First-principles data

crystal & case & theory & remark & enthalpy at 298 K relative to the separated reactants [kJ/mol] \\
\hline
product-side complex on the gas-phase abstraction pathway from MoOF4 + H to MoOF3 + HF & calculated as a doublet & PW6B95-D3(BJ)//ωB97X-D3(BJ) & not checked against measurements & -189.1 \\
the reactant complex of the gas-phase reaction Ru(C2H5)Cp(CO)2 + Si(OH)4 → Ru(OSi(OH)3)(C2H5)(CO)2 + CpH & singlet; second reactant: a molecular model of a silanol, in a model with no Si-H; surface modeled: silica & PBE0-D3(BJ)//ωB97X-D3(BJ) & not checked against measurements & -26.7 \\
initial complex formed between RhCl(PF3)2 and HCOOH in the gas phase before protolytic cleavage to Rh(HCOO)(PF3)2 and HCl & multiplicity: singlet & r2SCAN-D4//ωB97X-D3(BJ) & not checked against measurements & -129.5 \\
the reactant complex of the gas-phase abstraction Al(CH3)3 + CH3 → Al(CH2)(CH3)2 + CH4 & doublet & r2SCAN-D4//ωB97X-D3(BJ) & not checked against measurements & -28.4 \\
reactant complex of the gas-phase oxidative addition Rh(acac) + SiH2Cl2 → Rh(SiH2Cl)(acac)Cl & triplet; acac: acetylacetonate & ωB97M-V//ωB97X-D3(BJ) & not checked against measurements; a ground state's spin is unsure & -112.7 \\
initial complex formed between SiBr4 and N2H4 in the gas phase before protolytic cleavage to SiBr3NHNH2 and HBr & multiplicity: singlet & PW6B95-D3(BJ)//ωB97X-D3(BJ) & not checked against measurements & -28.5 \\
reactant complex of the gas-phase abstraction Ru(PhEt)(chd) + CH3 → Ru(cyclo[C(CH2CH2)CHCHCHCHCH])(chd) + CH4 & doublet; PhEt: ethylbenzene, chd: 1,3-cyclohexadiene & PW6B95-D3(BJ)//ωB97X-D3(BJ) & not checked against measurements & -4.3 \\
the reactant complex of the gas-phase protolysis TiBr4 + HCOOH → Ti(HCOO)Br3 + HBr & singlet & r2SCAN-D4//ωB97X-D3(BJ) & not checked against measurements & -35.0 \\